Simulation summary

With MS-PBEl, we obtain for VMo$_{5}$ intermetallic (Cmmm, #65) a D(E) averaged from about 0.2 eV below to about 0.2 eV above E$_{F}$ of 0.514 states/eV per atom.
Calculations on YIn$_{2}$Al intermetallic (P4/mmm, #123) with SCAN (remark: doubtful) yield a D(E) averaged from about 0.2 eV below to about 0.2 eV above E$_{F}$ of 0.433 states/eV per atom and an average v$_{F}$ of 6.660 10⁵ m/s.